Computed values

| Crystal | Space group | Case | Theory | Remark | Mean electron mass [m_e] |
|---|---|---|---|---|---|
| LiYTi2O6 | R3 | ε_[11-20] = +0.5%, uniaxial | hybrid DFT (HSE06) | doubtful | 2.32 |
| LaGaN2 | P3121 | uniaxial strain ∥ [0001]: -3.6%, transverse dimensions constant | TASK | - | 1.22 |
| C7H5NS5 | P-1 | uniaxial strain ∥ [100]: -1.5%, transverse dimensions constant | HISS | - | 1.45 |
| C20H16Br2 | P-1 | - | r2SCAN+D3(BJ) | doubtful: the cell isn't fully relaxed | 1.53 |
| Ag4CuCl5 | R3m | +2.4% biaxial (0001) strain at constant perpendicular cell length | DFT-PBEsol | doubtful: the gap is so narrow that the bands may be inverted | 0.22 |
| CaOF | C2/m | - | DFT-PBEsol | - | 1.30 |
| C18H10Cl2O2S2 | P-1 | at a pressure of 2 GPa | r2SCAN+D3(BJ) | doubtful | 4.78 |
| MgTiN2 | Pnma | - | SG4 | - | 0.68 |